| compound | case | functional | remark | result |
|---|---|---|---|---|
| SiO₂ on Si(110) | Si dangling bond (backed by three Si, a centre of the Pb family) near the interface, 0.8 Å into the Si from interface 2, total charge 0, reaction: Si• + H2 → Si-H + H | LC-ωPBE | one path at one site in one model; the released atom ends up bonded, not free; the same calculation in HSE06 missed its lab check | energy of the initial state with respect to the neutral dangling bond plus free H₂ 0.24 eV; energy of the transition state with respect to the neutral dangling bond plus free H₂ 1.51 eV; energy of the reaction-path end point relative to the neutral dangling bond and H₂ at infinite separation 1.00 eV; ΔE_rxn (separated reactants → separated products) 1.08 eV |
| three-Ga-backed N dangling-bond trap near Si₃N₄ on polar-face GaN | 0.9 Å into the GaN from interface 2, the N face, (000-1), of GaN against Si3N4, total charge 0, reaction: N• + H2 → N-H + H | RPBE | one path at one site in one model; the released atom ends up bonded, not free; the start is hardly a minimum; not checked against measurements | energy of the initial state with respect to the neutral dangling bond plus free H₂ 1.20 eV |